compound, space group, method, remark, highest phonon wavenumber at q = 0 (without LO–TO splitting) [1/cm]
Zn6SSe4Te, No. 156, Stillinger-Weber (force field), without LO-TO splitting, 426